{"formula": "triclinic RuIrNi₃Al₅", "sg": "P1̄", "case": "P-1 order with 67% unlike pairs", "xc": "DFT (r2SCAN)", "computed band gap [eV]": 0.00}